First-principles data

1. metal-insulator-metal stack (amorphous HfO2, TiN(001) electrodes, O excess of 5.2 atoms/nm²), Hf atom (bonded to 7 O at 2.06 to 2.34 Å and 1 N at 2.75 Å; bonded to the added N; 3.4 Å into the amorphous HfO2 from the electrode's outer plane) at N on O's site (2.1 Å into the amorphous HfO2 from the electrode's outer plane) in a stack: r2SCAN ΔSCF (remark: atoms' shifts narrowly missed their lab check; one small model of the interface; the stack has a lower, rebuilt form; the shift's zero is unsure by a few tenths of an eV; the frozen core made Hf's shifts 21% too large in test molecules) Hf 4f core-level shift relative to the mean binding energy 3 to 5.5 Å from the metal in defect-free amorphous HfO2 0.54 eV
2. bare Cu(111) versus amorphous Ta2O5 with 4.7 OH per nm², initial uptake of HfCl4 after the inhibitor bis(dimethylamino)dimethylsilane (100 Pa; a layer with a one-molecule gap in each cell wherever it stays), precursor at 10 Pa: transition-state theory on r2SCAN+rVV10 (no better than guessing on published processes) (remark: this method missed its lab check on sticking probabilities; first steps on ideal surfaces, not a film's selectivity; one patch of a glass that a learned potential made; the limits are for a further step that takes 1 s or no time; the slab has a lower form; this approach missed its lab check on selectivity) lower bound on the orders of magnitude by which uptake is faster on Cu(111) than on Ta2O5 at 150 °C -1.9, upper estimate of log10 of the uptake rate on Cu(111) relative to Ta2O5 at 150 °C 1.1
3. the gas-phase abstraction Rh(Me-amd)(CO)2 + H → Rh(CH3NC(CH3)NCH2)(CO)2 + H2, Me-amd: N,N'-dimethylacetamidinate: transition-state theory with Eckart tunneling on ωB97M-V//ωB97X-D3(BJ) (remark: not checked against measurements) log10 of the reaction efficiency k/k_coll at 100 °C in the high-pressure limit -4.2, log10 of the reaction efficiency k/k_coll at 200 °C in the high-pressure limit -3.9, log10 of the reaction efficiency k/k_coll at 300 °C in the high-pressure limit -3.6, log10 of the reaction efficiency k/k_coll at 400 °C in the high-pressure limit -3.4
4. elementary step NH2N* + * → NH2* + N* on Ru(0001): optB88-vdW//rev-vdW-DF2 (remark: the same calculation in rev-vdW-DF2 missed its lab check) transition-state energy relative to the adsorbed reactant 0.47 eV
5. model native oxide of W: a-WO3, 4.1 OH nm⁻², inhibitor layer of 3-hexyne (bound by hexyne + H* → C6H11*), simulation cell cross-section 1.46 nm²: optB88-vdW//r2SCAN+rVV10 (remark: r2SCAN+rVV10 missed its lab check on layers' densities and losses; one patch of a glass that a learned potential made) coverage at saturation, defined by site exhaustion or by further molecules gaining over 0.5 eV less than the first 2.7 molecules per nm²
6. amorphous In-Ga oxide (In:Ga = 3:1), O atom (neighbours In at 2.12 Å (which has 5 O), In at 2.14 Å (5 O), In at 2.16 Å (6 O), In at 2.34 Å (7 O)), defect-free, quenched sample 1, 1 eV broadening, energy scale calibrated to ZnO's measured peak: r2SCAN with a full core hole (remark: such values missed their lab check; a learned potential made the glass) X-ray absorption onset E_onset at the O K edge (0.25 Mb criterion) 531.58 eV, centroid energy of the O K-edge absorption spectrum between 528 and 548 eV 538.43 eV, location of the 1st of 3 maxima in the O K-edge absorption cross-section 533.5 eV, hν at the 2nd of 3 O K-edge absorption maxima 536.7 eV, O K-edge XANES peak position (peak 3 of 3) 539.3 eV
7. titanium adatom on free-standing single-layer 1T-ZrSe2: rev-vdW-DF2 (remark: depends on the cell's size; not checked against measurements) binding energy of the free neutral atom to the sheet (positive if bound) 5.02 eV
8. LaRhSi (No. 198), relaxed using the r2SCAN functional: HSE06 + Boltzmann transport with a constant relaxation time (remark: the same calculation in r2SCAN missed its lab check on Hall coefficients for a constant mean free path) ordinary Hall effect (OHE) coefficient at 295 K (weak field, negative for electrons) 10.3 ×10⁻¹⁰ m³/C
9. RhAl (No. 221), unsupported 1.89-nm-thick nanosheet with (110) faces, made, number of atomic layers: 9, T: 300 K, transport axis: [001]: RPBE on rescaled r2SCAN geometries (remark: not checked against measurements) ballistic conductance per unit width at E − EF = -0.2 eV 11.7 G₀/nm, ballistic conductance per unit width at E − EF = -0.1 eV 12.5 G₀/nm, ballistic conductance per unit width at E − EF = +0.1 eV 13.5 G₀/nm, ballistic conductance per unit width at E − EF = +0.2 eV 14.1 G₀/nm
10. elementary step CH2N* + * → CH2* + N* on Mo(110): harmonic transition-state theory on optB88-vdW//rev-vdW-DF2 (remark: the same calculation in rev-vdW-DF2 missed its lab check on barriers) log10 of the forward rate coefficient in s⁻¹ at 200 °C 3.5, log10 of the forward rate coefficient in s⁻¹ at 300 °C 5.2, log10 of the forward rate coefficient in s⁻¹ at 400 °C 6.4, lg(k_rev/s⁻¹) at 300 °C, site-normalised, unit coverages -1.3
11. heavily doped InP (F-43m) with 3.12% substitution of P by C ([C] = 6.1×10²⁰ cm⁻³), ordered neutral dopants, r2SCAN+rVV10 lattice parameters of the pristine host, spin-orbit coupling neglected: LAK on r2SCAN geometries (remark: the same calculation in HSE06 missed its lab check) energy upshift ΔE of the fundamental absorption edge 0.177 eV, hole optical effective mass 0.566 m0, plasma energy Ep without background dielectric screening 1.22 eV
12. Si–N bond cleavage by F⁻ in the silicon nitride cluster model SiF3-NH2 in aqueous solution, 3 additional explicit water molecules, 1 M etchant, associative mechanism: ωB97M-V/SMD//B3LYP-D4 (remark: this method missed its lab check; rough, as its top isn't a saddle; ωB97M-V's Si-N barriers are far below those from measured etch rates) Gibbs free energy barrier at 25 °C (largest rise from the reactants or any preceding minimum) 39.2 kJ/mol, log10 of the per-bond transition state theory rate in s⁻¹ at 25 °C in 1 M etchant 5.9
13. La7Ir3 (No. 186), relaxed using the r2SCAN functional: hybrid DFT (HSE06) a-axis ρ₀λ figure of merit in the constant-mean-free-path approximation 34.6 ×10⁻¹⁶ Ω m², product of bulk resistivity and electron mean free path for current along c, with constant mean free path 22.2 ×10⁻¹⁶ Ω m², ρ0λ from the directionally averaged conductivity in the constant-mean-free-path approximation 29.1 ×10⁻¹⁶ Ω m²
14. elementary step CH3C(N)NC(CH2)O* + * → CH3C(N)NCCH2* + O* on Cu(111): harmonic transition-state theory on optB88-vdW//rev-vdW-DF2 (remark: the same calculation in rev-vdW-DF2 missed its lab check on barriers) log10 of the forward rate coefficient in s⁻¹ at 200 °C -0.7, log10 of the forward rate coefficient in s⁻¹ at 300 °C 1.8, log10 of the forward rate coefficient in s⁻¹ at 400 °C 3.5, lg(k_rev/s⁻¹) at 300 °C, site-normalised, unit coverages 10.0
15. Y in place of Zr at the 180° domain wall on (010) in polar orthorhombic (Pca21) ZrO2, with the tetragonal pattern kept and the polar layers in register, charge -1, defect at (0, 0, 0) of the non-polar parent's cell, one defect per 54 Å² of wall: PBEsol on r2SCAN+rVV10 geometries (remark: not checked against measurements; uncorrected for its images' field, which can attract the wall) defect–wall interaction energy, with attraction counted as positive 0.158 eV, energy difference between the two domains (absolute value) 0.000 eV
16. amorphous SiO2 with 4.1 OH per nm², inhibitor layer of imidazole (bound by imidazole → imidazole*), 1.45 nm² cell: rev-vdW-DF2//r2SCAN+rVV10 (remark: r2SCAN+rVV10 missed its lab check on layers' densities and losses; one patch of a glass that a learned potential made; the slab has a lower form; this layer may not form) reaction energy per additional molecule on increasing the coverage from 4.1 to 4.8 nm⁻² -0.73 eV, reaction energy per additional molecule on increasing the coverage from 4.8 to 5.5 nm⁻² 0.20 eV
17. w-AlN, interstitial B atom (B_{i}): hybrid DFT (HSE06) (remark: a lower state may be missing; this method missed its lab check on levels) zero-phonon energy for electron capture at a centre of charge +2 2.96 eV, Franck-Condon shift dFC for capture of an electron by a center of charge +2 1.21 eV, emission maximum assuming radiative electron capture by a center of charge +2 1.75 eV, luminescence band width at 300 K for capture of an electron by the defect with charge +2 0.75 eV
18. C diffusion along the coincidence interface of Rh(111) with Al-terminated α-Al2O3(0001), matched at 3:1 surface cells, rotated by 30°, Al2O3 strained by -2.2% and -2.2%: DFT (PBEsol) (remark: the same calculation in r2SCAN missed its lab check; an idealized interface; the cell's two interfaces act on each other across the thin layer) total activation energy for diffusion along [-101] 1.45 eV, total activation energy for diffusion along [1-21] 1.45 eV, minimum activation energy over directions, referenced to bulk diffusion -0.37 eV, activation energy in the easiest direction minus the bulk value, plus the segregation energy -0.19 eV
19. CH4 adsorbed on Mo/Si-terminated tetragonal MoSi2(110): rev-vdW-DF2 d_max(C-H) within the adsorbate 1.12 Å
20. B4 ZnO, vacancy-Li pair (V_{Zn}–Li_{Zn}), charge -2, spin 1/2, about C1 symmetry, nucleus: Zn with 4 O at 1.95 to 1.97 Å, 1.97 Å from the atom with the most spin: DD-PBE0 on HSE06 geometries eQV_zz/h (⁶⁷Zn) 11.4 MHz, net spin within the atom's Voronoi cell 0.005 electrons
21. gaseous [Be(OtBu)2]2: PBE0-D3(BJ) μ 0.67 D, HOMO eigenvalue -7.01 eV, calculated HOMO/LUMO gap, ΔEH-L 6.70 eV, zero point energy 1342.4 kJ/mol, standard molar entropy S°_m(298 K) 762 J/(mol K), strongest infrared absorption peak, harmonic wavenumber 1302 cm^-1
22. aqueous C4H8NO4⁺, singlet, protonated at amine N and carboxyl O ×2; ligand, in any protonation state: iminodiacetate: ωB97M-V/SMD//B3LYP-D4 with no outer waters IAO partial charge of the most negatively charged donor atom -0.58 e, most positive IAO partial charge among the hydrogen atoms 0.440 e
23. clean C54 TiSi2(001) surface, surface Si atom (bonded to Si and 4 Ti, and to Hf of the adsorbate; 0.2 Å above the adsorbate-free surface's top heavy atom) beside intact adsorbed HfCp(NMe2)3, at a coverage of 0.64/nm²: RPBE ΔSCF on r2SCAN+rVV10 geometries (remark: its lab check passed, but had no case like this; the thin slab distorts; the surface is metastable, as it has a lower form; partly dissociated, with a bond stretched by over 18%) Si 2p3/2 core-level binding energy relative to EF (calibrated against one experimental peak) 99.04 eV, Si 2p3/2 BE shift from the substrate signal -0.04 eV
24. [Hf(OH)(H2O)7]³⁺(aq) ⇌ [Hf(OH)2(H2O)6]²⁺(aq) + H⁺(aq): PBE0-D3(BJ)/SMD//B3LYP-D4 with 12 explicit outer waters (remark: the same calculation in ωB97M-V/SMD missed its lab check; the method's mean absolute error on like measurements is 2.2 log units) acid dissociation exponent at 25 °C 0.6
25. amorphous ternary oxide containing gallium and zinc in a mole ratio of 2 to 1, H on metal at an O vacancy holding one H (charge +1): DFT (r2SCAN) (remark: such values missed their lab check, which had only other elements; a learned potential made the glass; some sites include a lasting rearrangement of the glass) mean magnitude of the ²H quadrupolar coupling constant C_Q over 6 sites 0.073 MHz, ²H nuclear quadrupole coupling constant C_Q (absolute value, minimum over 6 sites) 0.053 MHz, maximum magnitude of the ²H quadrupolar coupling constant C_Q over 6 sites 0.095 MHz, standard deviation (1σ) of the magnitude of the ²H quadrupolar coupling constant C_Q over 6 sites 0.014 MHz
26. Y3Os8B6 (No. 69), r2SCAN-relaxed structure, a < b < c: r2SCAN+SOC Sharvin conductance per unit area through the (001) plane 0.341 ×10¹⁵ S/m², Sharvin conductance per unit area through the (100) plane 0.370 ×10¹⁵ S/m², Sharvin conductance per unit area through the (010) plane 0.285 ×10¹⁵ S/m², Sharvin conductance per unit area through the (110) plane 0.361 ×10¹⁵ S/m², Sharvin conductance per unit area through the (101) plane 0.372 ×10¹⁵ S/m², Sharvin conductance per unit area through the (011) plane 0.319 ×10¹⁵ S/m²
27. amorphous ternary oxide containing indium and zinc in a mole ratio of 1 to 2, In atom (bonded to 4 O; to 6 O without the defect; 2.47 Å from the defect) at an O vacancy (charge 0; the missing O was bonded to 4 In; nearest metals In at 1.7 Å, In at 1.8 Å, In at 2.5 Å, Zn at 2.9 Å and In at 2.9 Å): HSE06 on r2SCAN geometries (remark: such values missed their lab check, which had only other elements; a learned potential made the glass; includes a lasting rearrangement of the glass) ¹¹⁵In NQCC (C_Q) -283 MHz
28. Cl-terminated Ge(001)-(2×1), reaction SiCl2(g) + Cl* → SiCl3* (insertion in a surface bond) at a surface Ge atom, periodic surface cell, 2.56 nm²: RPBE//r2SCAN+rVV10 (remark: not checked against measurements) energy barrier measured from the adsorbed state 0.48 eV, ΔETS with reactants at infinite separation as reference 0.66 eV, ΔE‡_rev 1.50 eV, overall activation energy, largest rise from any state to a later one 0.66 eV
29. clean W(110) surface, reaction Zr(NMe2)4 → C8H23N4Zr* + H* (by C-H scission; Zr(NMe2)4 = tetrakis(dimethylamido)zirconium) at a full inhibitor layer of butanethiol (bound by BuSH → C4H9* + S* + ½ H2; 2.7 per nm²), 1.48 nm² surface unit cell, gas-phase pressure of 10 Pa: transition-state theory on rev-vdW-DF2//r2SCAN+rVV10 (remark: not checked against measurements; with estimated vibrations) activation energy for reaction out of the adsorbed state from the Arrhenius equation at 250 °C 0.34 eV, log10 of the surface reaction rate constant relative to the adsorbed state, k in s⁻¹, T = 250 °C 4.7, log kb (base 10, backward reaction, s⁻¹) at 250 °C 9.1, log10 of the reaction probability at 250 °C -10.4
30. Si (No. 227), O on an interstitial site at the Shockley partial with a 30° angle between Burgers vector and dislocation line, Burgers vector 1/6⟨112⟩, line along ⟨110⟩, glide plane (111), core structure: glide set, with its core atoms paired along the line, one defect per 15.4 Å of line: HSE06 on r2SCAN geometries (remark: the same calculation in r2SCAN missed its lab check) Eb to the dislocation (Eb > 0 attractive), EF − E_VBM = 0.16 eV 0.93 eV, Eb to the dislocation (Eb > 0 attractive), EF − E_VBM = 1.11 eV 0.93 eV
31. SiH2(NEt2)2 adsorbed on bare monoclinic HfO2(-111), associative (non-dissociative) adsorption at 0.57 nm⁻²: ωB97M-V//r2SCAN+rVV10 (remark: not checked against measurements) adsorption energy (negative if bound) -2.19 eV
32. Co on Hf's site in free-standing monolayer 1T-HfS2: hybrid DFT (HSE06) (remark: the defect holds the carrier little better than the perfect sheet does; such values missed their lab check) E(2+/+) - E_VBM -0.28 eV, E_CBM - E(2+/+) 2.46 eV, vacuum-aligned ε(+2/+1) -7.33 eV